Calculations on ordered La₃In₀.₅Ga₀.₅ (space group P4/mmm, No. 123) with r²SCAN+rVV10 yield a ΔEf of -0.35 eV/atom.

Calculations on LiCo2AlO4 (space group Pmn21) with r²SCAN+U yield a ΔEf of -2.12 eV/atom.